Computed values

[r2SCAN] 4H-SiC (P63mc) with O on 1.56% of the C sites (7.6×10²⁰ cm⁻³), periodic array of neutral dopants, site beside 4 Si (quasi-cubic), at the undoped r2SCAN lattice, lowest competing form, site symmetry m (remark: not checked against measurements): energy relative to the preferred form with site symmetry m = 0.08 eV, mean radius R1 of the first coordination shell of O = 2.041 Å, smallest first-neighbour distance around oxygen = 1.676 Å, d_max(O–NN) = 2.408 Å, O offset from the regular lattice position = 0.72 Å
[r2SCAN] N vacancy with added H and F near the interface of Al2O3 on GaN(0001), Al2O3/GaN interface 1, gallium-polar (0001) orientation of the GaN, 1.5 Å into the GaN (remark: one site in one model; one charge is only metastable; includes a wider rearrangement of the stack; an unsure charge correction; the same calculation in HSE06 missed its lab check): E(-1/-3) − EV, with EV of GaN = 3.11 eV, E(-2/-3) − EV, with EV of GaN = 3.12 eV
[ωB97M-V/SMD//B3LYP-D4] oxalic acid cleavage of the In-O bond in In(OH)2(H2O)-OIn(OH)2(H2O), a cluster model of In2O3, in aqueous solution, extra explicit waters: 3, etchant: 1 M, path: new group binds to the metal first (remark: this method missed its lab check; includes the metal's uptake of water; the metal may hold too few waters; forms with a further bridge, which can be much lower, were left out): Gibbs energy change ΔG for forming the prereaction complex from the separated reactants at 25 °C = -110.7 kJ mol⁻¹, free energy of the In–O bond-forming transition state TS1 relative to the isolated reactants at 25 °C = -90.4 kJ mol⁻¹, Gibbs free energy change ΔG on going from the separated reactants to the second TS (In–O bond formation) at 25 °C = -108.6 kJ mol⁻¹
[HSE06 on r2SCAN geometries] a-InGaZnO (In:Ga:Zn = 2:1:2), O atom (bonded to 2 In, 1 Ga and 1 Zn; 2.60 Å from the defect) at an O vacancy with one H 2.3 Å away (charge -1; as H on metal; the missing O was bonded to 2 In and 1 Zn; the metals nearest to the vacant site are In at 1.6 Å, In at 1.8 Å, Zn at 2.3 Å, Zn at 2.8 Å and Zn at 3.3 Å) (remark: such values missed their lab check; a learned potential made the glass; metals trap two of the electrons, and in HSE06 such forms are almost never as stable as charge +1): ¹⁷O quadrupolar coupling constant C_Q = -3.10 MHz
[HSE06] Ge (germanium), Si_Ge-F_i associate, minimum-energy configuration at every charge state: defect relaxation volume in charge state -1 at EF = E_VBM = 4.1 Å3, relaxation volume for q = -1, EF at the CBM = -4.1 Å3, linear strain dependence of the formation energy under in-plane biaxial tension on (001), defect charge -1, Fermi level pinned at the valence band edge = -24 meV/%, minimum ∂E_form/∂ε over orientations, uniaxial tension along [110] with lateral relaxation, charge state -1, Fermi level at Ev = -22 meV/%, max. dE_f/dε over orientations (uniaxial stress ∥ [110], tensile ε > 0, q = -1, EF = E_VBM) = -1 meV/%
[r2SCAN] GaN (gallium nitride), Ca_Ga-P_N associate, total magnetization (μB): 1 for q = +2, 0 for q = +1, metastable minimum for q = +2 (remark: it has rearranged away from the named sites; one charge is never the lowest (negative U); one charge would lose its carrier to a band; from an extrapolated curve; such values missed their lab check): lattice relaxation energy in charge state +2, starting from the relaxed structure of charge state +1 = 0.41 eV, S (q = +2, from the q = +1 geometry) = 13
[ωB97M-V//ωB97X-D3(BJ)] reactant complex of the gas-phase ligand exchange Ti(N(CH3)2)2Cl2 + AlH3 → TiH(N(CH3)2)2Cl + AlH2Cl, total electron spin 0 (remark: not checked against measurements): enthalpy relative to the separated reactants at 298 K = -129.4 kJ mol⁻¹
[r2SCAN+rVV10] Al,Ta co-doped antipolar orthorhombic Pbca HfO2 with 6.25% Al and 6.25% Ta on the cation sites, coherent with the (001) plane of the polar phase at -2% biaxial strain, in its own most stable orientation, one SQS supercell (Hf28Al2Ta2O64): effective coordination number of Al = 5.1, mean Al bond length = 1.954 Å, effective coordination number of Hf = 6.8, mean Hf bond length = 2.132 Å, effective coordination number of Ta = 6.7, mean Ta bond length = 2.045 Å
[PBEsol on r2SCAN geometries] amorphous SiO2 between TiN(001) electrodes with 1.7 more O per nm², interstitial H (3.2 Å into the electrode from the electrode's outer plane; nearest its centre are H at 0.0 Å, Ti at 1.7 Å and Ti at 1.8 Å) in a stack (remark: atoms' shifts narrowly missed their lab check; one small model of the interface): defect-induced initial-state Ti 2p core-level shift for one atom 1.7 Å from the defect center = -0.03 eV, defect-induced ΔEB(Ti 2p) (initial state, averaged over 2 atoms 1.8 Å from the defect center) = -0.01 eV, defect-induced initial-state Ti 2p core-level shift for one atom 1.9 Å from the defect center = 0.00 eV, defect-induced ΔEB(N 1s) (initial state, averaged over 4 atoms 2.0 Å from the defect center) = -0.03 eV, defect-induced initial-state N 1s core-level shift for one atom 3.4 Å from the defect center = -0.03 eV, defect-induced ΔEB(N 1s) (initial state, averaged over 6 atoms 3.5 Å from the defect center) = -0.01 eV
[r2SCAN+rVV10] organosilicate glass (SiCOH) with one methyl group to three Si (modelled as Si30C10O55H30), reaction Si-CH3 + CH3OH → Si-OCH3 + CH4 of one molecule with one Si-CH3 bond, at one 1.83 Å bond picked as typical, with the attacked Si bonded to O at 1.61, O at 1.63, O at 1.65 and C at 1.83 Å, and the leaving C to 3 H and 1 Si at angles of 110°, 111° and 112° to the bond (remark: barely checked against measurements; the glass is a bond-switching model; probably about 0.2 eV too low, to judge by coupled cluster on molecules): reaction barrier measured from the free molecule and the empty glass = 1.58 eV, energy barrier relative to the most stable pre-reaction complex at the bond = 2.08 eV
[LAK on r2SCAN geometries] In-Ga-O in the amorphous phase (In:Ga at. ratio 3:1), In atom (bonded to 5 O; 3.56 Å from the defect) at interstitial H (charge +1; as a hydroxyl; nearest metals Ga at 2.5 Å, In at 2.5 Å, Ga at 2.7 Å, In at 2.7 Å and Ga at 3.0 Å) (remark: such values missed their lab check, which had only other elements; a learned potential made the glass; includes a lasting rearrangement of the glass; the sign means little, as η is near 1): ¹¹⁵In NMR quadrupolar coupling parameter C_Q = -191 MHz
[HSE06] monoclinic gallium oxide, S_O-O_i associate, minimum-energy configuration at every charge state (remark: the pair may not be bound; not checked against measurements): defect relaxation volume in charge state -2 at EF = E_VBM = 31.5 Å3, relaxation volume for q = -2, EF at the CBM = 16.6 Å3, linear strain dependence of the formation energy under in-plane biaxial tension on (001), defect charge -2, Fermi level pinned at the valence band edge = -458 meV/%, rate of change of formation energy with axial tensile strain, stress applied along [100] only, charge -2, electron chemical potential at the valence band maximum = -92 meV/%
[TASK] V_O defect in the interface region of a-La2O3 on a-HfO2, at a depth of 1.5 Å in amorphous La2O3 from interface 2, with 1 Hf and 2 La nearest neighbors (remark: one site in one model; shallow levels aren't counted; a lower structure may be missing): stable charge state at the a-La2O3 VBM = 2 e, q(EF = E_CBM), a-La2O3 = 0.00 e
[HSE06] an O vacancy with added H near the interface of monoclinic HfO2(001) on amorphous SiO2, 0.6 Å into the amorphous SiO2 from interface 1 (remark: one site in one model; the passivant doesn't stay bonded at the defect; not checked against measurements): H binding energy at fixed charge state q = +2 (free-atom reference, positive = bound) = 0.48 eV
[PBEsol (partly with r2SCAN force constants) + T-matrix and Boltzmann transport] zinc-blende BP [F-43m], interstitial Al, charge +2, 1 unpaired electron, no free-carrier scattering (remark: the same calculation in r2SCAN missed its lab check on dopants that give free carriers; leaves out scattering by the defect's spin or reorientation; from a small supercell, whose images affect the defect strongly; sensitive to a small gap between the defect's levels): lattice contribution to the thermal conductivity at 300 K with 1 × 10¹⁷ defects per cm³ = 494 W m⁻¹ K⁻¹, phononic thermal conductivity at 300 K with 1 × 10¹⁸ defects per cubic centimeter = 483 W m⁻¹ K⁻¹, phonon thermal conductivity at 300 K and a defect density of 1 × 10¹⁹ cm⁻³ = 405 W m⁻¹ K⁻¹, phonon thermal conductivity at 300 K and a defect density of 1 × 10²⁰ cm⁻³ = 221 W m⁻¹ K⁻¹, lattice thermal conductivity at 300 K for a defect concentration of 1 × 10²¹ cm⁻³ = 90.0 W m⁻¹ K⁻¹
[PBEsol on r2SCAN geometries] PtAl2 (platinum dialuminide) [Fm-3m, cubic], molybdenum diffusion via vacancies, Al-site substitutional–vacancy pair, vacancy also on the Al site (remark: the same calculation in r2SCAN missed its lab check): diffusion activation energy at constant vacancy concentration = 1.43 eV
[RPBE + defect scattering theory] TiSi (titanium monosilicide) [Pnma, orthorhombic], O_i-Vac_Ti associate (remark: not checked against measurements; only the initial slope, as a whole at.% may add far less): average residual resistivity per at.% over crystal directions, dilute limit = 112 μΩ cm per at.%
[PBEsol on r2SCAN geometries] Nb (niobium) [Im-3m, cubic], Pd_i (remark: not checked against measurements): dissolution energy of Pd, referenced to bulk Pd = 2.70 eV
[RPBE//rev-vdW-DF2] CH3NH2* on Al/Cu-terminated θ-CuAl2(101) (remark: the same calculation in rev-vdW-DF2 missed its lab check): E_ads (negative if bound) = -0.56 eV, formation energy referenced to gas-phase CH4, NH3 and H2 = 0.60 eV
[RPBE//r2SCAN+rVV10] hydroxylated wurtzite-structure ZnO(10-10) slab with 3.0 on-top OH, 3.0 bridging OH and 3.0 H2O per nm², reaction O-H* + Sn(NMe2)4 → O-Sn(NMe2)3* + HNMe2 (first ligand exchange), cell cross-section 1.34 nm² parallel to the surface (remark: r2SCAN+rVV10 missed its lab check on barriers; a barrierless path may exist): barrier height referenced to the adsorbed state = -0.02 eV, transition-state energy relative to the separated reactants = 1.09 eV, reverse barrier from the adsorbed products = 0.16 eV, overall activation energy, largest rise from any state to a later one, with desorption included = 1.11 eV
[r2SCAN] ScN [Fm-3m], in shear on (001) along [110], other stresses relaxed (remark: on a k-mesh that may miss the band edges; past the first instability in r2SCAN): computed energy gap Eg at a shearing strain of 21% = 0.00 eV, computed energy gap Eg at a shearing strain of 24.5% = 0.00 eV, computed energy gap Eg at a shearing strain of 28% = 0.00 eV, computed energy gap Eg at a shearing strain of 31.5% = 0.00 eV
[transition-state theory on HSE06-D3(BJ)//r2SCAN+rVV10] silicon (100) surface in the 2×1 reconstruction with one iodine atom at each end of every dimer, etch step (*Si)2(*SiI)SiI + H2O(g) → (*Si)2SiI(OH) + *SiHI (H2O breaking the Si-Si dimer bond), computational cell spanning 1.18 nm² in the surface plane (remark: r2SCAN+rVV10 missed its lab check on barriers; a higher saddle may lie on the way; a lower path may exist; includes the strain of a crowded layer): log10 of the elementary-step rate per free surface site in s⁻¹ from the gas at p = 1 Torr and T = 25 °C = -33.5, log10 of the elementary-step rate per free surface site in s⁻¹ from the gas at p = 1 Torr and T = 250 °C = -18.1, log10 of the elementary-step rate per free surface site in s⁻¹ from the gas at p = 1 Torr and T = 600 °C = -9.8, base-10 logarithm of the first-order rate constant in s⁻¹ for reaction of the adsorbed reactant at 25 °C = -27.6, base-10 logarithm of the first-order rate constant in s⁻¹ for reaction of the adsorbed reactant at 250 °C = -11.4
[PBEsol] structurally amorphous Ti54W36N10, generated by melt quenching (remark: a learned potential made the glass): DOS(EF) = 0.95 states/(eV atom)
[transition-state theory on r2SCAN+rVV10] isolated Sn adatom at the B-type step (triangular microfacet) on Ir(111) (remark: this method missed its lab check on barriers; the program warned about an electronic state): intralayer hop rate per path on the terrace, 25 °C = 3.6e+09 s⁻¹, intralayer hop rate per path on the terrace, 100 °C = 1.2e+10 s⁻¹, intralayer hop rate per path on the terrace, 250 °C = 4.8e+10 s⁻¹